DFT results

Al₂AsP (I-42d) was studied in HSE06, where its computed least direct gap equals 2.15 eV and its computed band gap with spin-orbit coupling equals 2.09 eV.

Within HSE06, CsAt2 (I4/mmm) is found to have a computed least direct gap of 1.86 eV, a computed band gap with spin-orbit coupling of 1.34 eV and a computed least direct gap with spin-orbit coupling of 1.34 eV.

rubidium protactinium plutonium oxide (Rb₂PaPuO₆) (P4/mmm) was studied in r²SCAN+U, where its computed least direct gap equals 1.85 eV and its computed band gap with spin-orbit coupling equals 1.33 eV.

Within HSE06, barium thulium gold telluride (BaTmAuTe₃) (Cmcm) (remark: 4f levels left out) is found to have a computed least direct gap of 1.46 eV, a computed band gap with spin-orbit coupling of 0.98 eV and a computed least direct gap with spin-orbit coupling of 1.29 eV.